interstitial H at the Σ9 (221)[1-10] symmetric tilt grain boundary in diamond-cubic Si, charge -1, one solute atom per 1.33 nm² by r2SCAN (remark: not checked against measurements; no finite-size charge correction; its zero is rough, as the thin grains aren't like the bulk) -> segregation energy from an interstitial site in bulk Si (negative if bound) (most stable site) -0.26 eV